monoclinic In4Ga4SiP5Sb2 (#8), closely spaced impurity pair by HSE06 => calculated gap between the highest occupied and lowest unoccupied levels 0.000 eV
triclinic Ga2AlPSb2 (#1), As at the P position (next to 3 Al and 1 Ga), 1 of 6 replaced by PBEsol => calculated gap between the highest occupied and lowest unoccupied levels 0.188 eV
monoclinic Hf2TiPd4As4 (#6) by PBEsol => calculated gap between the highest occupied and lowest unoccupied levels 0.000 eV
cubic monocalcium silicate perovskite, Y at the Ca position, 7.14% Y substitution by PBEsol => calculated gap between the highest occupied and lowest unoccupied levels 0.000 eV
monoclinic InGa6Sb7 (#8), neutral Sb monovacancy (site 7 of 7), calculated in a cell of 42 atoms by rMS-RPBEl => calculated gap between the highest occupied and lowest unoccupied levels 0.000 eV
rhombohedral GaBiTe2 (#166) by LDA => calculated gap between the highest occupied and lowest unoccupied levels 0.169 eV
β-Mn3Al9Si, Ag at the Mn position, 1 of 6 replaced by PBEsol+SOC (remark: doubtful: the moment doesn't fit the electron count, so bands are partly filled on this k-mesh) => calculated gap between the highest occupied and lowest unoccupied levels 0.000 eV
trigonal SbTe (#164) by HSE06 => calculated gap between the highest occupied and lowest unoccupied levels 0.055 eV
calcium metagermanate wollastonite (#2), Mn at the Ge position (site 2 of 3), 1 of 6 replaced by LDA => calculated gap between the highest occupied and lowest unoccupied levels 0.636 eV
trigonal Zr2PtS6 (#164), Ga at the Pt position, 1 of 4 replaced by r2SCAN+D3(BJ) => calculated gap between the highest occupied and lowest unoccupied levels 0.000 eV
triclinic SrCl4 (#2), Te at the Cl position (site 3 of 4), 1 of 24 replaced by PBEsol0 => calculated gap between the highest occupied and lowest unoccupied levels 2.233 eV, total spin moment per cell 1 μ_B, largest local magnetic moment (spin contribution) 0.614 μ_B
monoclinic Sr2CoZnO2Se2 (#8), neutral Co monovacancy, calculated in a cell of 32 atoms by HSE06 => calculated gap between the highest occupied and lowest unoccupied levels 0.000 eV, largest local magnetic moment (spin contribution) 2.401 μ_B
stannite CZGeSe (#121), Li at the Zn position, 1 of 4 replaced by optB88-vdW => calculated gap between the highest occupied and lowest unoccupied levels 0.000 eV
rhombohedral In4Al3P7 (#160), O at the P position (site 4 of 7), 1 of 21 replaced by PBEsol (remark: doubtful: the moment doesn't fit the electron count, so bands are partly filled on this k-mesh) => calculated gap between the highest occupied and lowest unoccupied levels 0.000 eV
rhombohedral RbLi2YCl6 (#148), neutral Cl interstitial, calculated in a cell of 40 atoms by DD-r2SCANH => calculated gap between the highest occupied and lowest unoccupied levels 4.928 eV, total spin moment per cell 1 μ_B, largest local magnetic moment (spin contribution) 0.460 μ_B
rhombohedral In7NAs6 (#160) by HSE06 => calculated gap between the highest occupied and lowest unoccupied levels 0.028 eV
monoclinic ordered Sn0.3125Ge0.6875 (#6), In at the Sn position (site 5 of 5), 1 of 10 replaced by HSE06 => calculated gap between the highest occupied and lowest unoccupied levels 0.000 eV
monoclinic ordered Mg0.25Zn0.75O (#9), neutral Zn interstitial, calculated in a cell of 32 atoms by HLE17 => calculated gap between the highest occupied and lowest unoccupied levels 1.440 eV
monoclinic KVS2O8 (#12), neutral O monovacancy (site 3 of 3), calculated in a cell of 36 atoms by HSE03 => calculated gap between the highest occupied and lowest unoccupied levels 2.626 eV, total spin moment per cell 6 μ_B, largest local magnetic moment (spin contribution) 1.654 μ_B
rhombohedral RaB2PbO6 (#148), Al at the B position, 1 of 8 replaced by DD-PBE0 => calculated gap between the highest occupied and lowest unoccupied levels 4.125 eV
Cu3PSe4 (Pmn21) by vdW-DF2 => calculated gap between the highest occupied and lowest unoccupied levels 0.184 eV
Ge8SSe2Te5 (P1) by LDA => calculated gap between the highest occupied and lowest unoccupied levels 0.370 eV
B6P3AsSb2 (Cm), neutral As interstitial, 36-atom cell by r2SCAN+SOC => calculated gap between the highest occupied and lowest unoccupied levels 0.000 eV
Ga6PAs4Sb (Cm) by PBEsol => calculated gap between the highest occupied and lowest unoccupied levels 0.056 eV